First-principles data

We ran r2SCAN on monoclinic gallium tantalum oxide (Ga2TaO3) (space group #14) and found that its theoretical density is 7.54 g/cm³, its decomposition energy (negative if stable) is 104 meV atom⁻¹, its cohesive energy is 5.69 eV atom⁻¹ and its DOS(E_F) is 0.13 per eV per atom. When hexagonal Y2Mg4C3Se (space group #194) is calculated with r2SCAN, the net magnetization is 0.00 μB/atom.